Simulation summary

tungsten substituting for indium near the interface of amorphous HfO₂ on amorphous In₃GaZn₂O₈, 1.3 Å into the amorphous In3GaZn2O8 from interface 1 / HSE06 hybrid DFT (remark: one site in one model; shallow levels aren't counted; includes a wider rearrangement of the stack) / stable charge across the gap of amorphous In3GaZn2O8: 3 e